Computed values

r²SCAN gives Sc2HfGe2 (P4/mbm) a lightness (L*) of 73, a CIE a* of -1, a b* value of 4 and a chroma (C*ab) of 4.

r²SCAN gives Ni5PtZn2 (Cmmm) a lightness (L*) of 84, a CIE a* of -1, a b* value of 4 and a chroma (C*ab) of 5.